Simulation summary

Formula  Space group  Method  Remark  Formation energy [eV atom⁻¹]
Cd<sub>3</sub>Ba<sub>3</sub>SbAs<sub>2</sub>H<sub>3</sub>  R3, #146  PBEsol+D3(BJ)  -  -0.7
Rh<sub>4</sub>Sc<sub>4</sub>Te<sub>3</sub>S  P-43m, #215  DFT-r2SCAN  -  -1.2
HgZn3Se3Te  Pmm2  DFT-PBEsol  -  -0.5
Na<sub>2</sub>RbP  Pmmn, #59  AM05  -  -0.2
ZnSbInS4  Imma  DFT-r2SCAN  -  -0.6
YAsO<sub>3</sub>  R3m, #160  DFT-PBEsol  -  -2.5
Mg3Pd2CuGa3  P-62m  OFR2  doubtful: it includes the strain energy of another functional's geometry  -0.4
Al<sub>2</sub>B<sub>2</sub>AsP<sub>3</sub>  Pm, #6  DFT-HSE06  -  -0.3